Computed values

GGA-PBEsol run on α-cristobalite SiO₂(101) slab bearing 4.9 single silanols (≡Si-OH) per square nanometer of surface, band of the Mo-N stretch of NH2 bonded to Mo (mixed with the motion of the slab's own bonds; one mode per cell) at the reacting site after the step O-MoOCl3* + NH3 → O-MoOCl2(NH2)* + HCl (earlier: MoOCl4 binds at O-H and loses Cl as HCl), simulation cell of 1.6 nm² (remark: not checked against measurements; the product may have lower forms; less sure, as it couples to atoms that were held; rough, from few k-points) finished: infrared intensity per cell, sum of the two in-plane polarizations = 56 km/mol
rev-vdW-DF2 run on (001) face of silicon (2×1 structure, rest of the surface covered with H), band of the bend of SiH bonded to three Si (2 modes per cell) at the reacting site after the step Ge2H6(g) → Ge2H5* + H* (at the two atoms of one dimer (bare Si and bare Si)), simulation cell of 2.4 nm² (remark: not checked against measurements; the product may have lower forms) finished: integrated IR absorption intensity per cell, polarised along the surface normal = 3.3 km/mol
GGA-PBEsol run on β-Si₃N₄(0001) surface terminated with 6.0 OH and 6.0 NH per nm², band of the bend of NH bonded to two Si (the higher in wavenumber of 2 such; one mode per cell) at the reacting site before the step O-H* + Hf(NMe2)4 → O-Hf(NMe2)3* + HNMe2, simulation cell of 1.5 nm² (remark: not checked against measurements) finished: integrated IR absorption intensity per cell, polarised along the surface normal = 10 km/mol
rev-vdW-DF2 run on amorphous InGaZnO₄ surface model (OH coverage = 6.9 nm⁻²), band of the bend of OH bonded to Ga and In (the lower in wavenumber of 2 such; one mode per cell) at the reacting site before the step O-H* + O-SiMe2(NMe2)* → (O)2SiMe2* + HNMe2 (earlier: SiMe2(NMe2)2 binds at O-H and loses NMe2 as HNMe2), simulation cell of 1.2 nm² (remark: not checked against measurements; one small patch, and a learned potential made the glass) finished: integrated IR absorption intensity per cell, polarised along the surface normal = 7.7 km/mol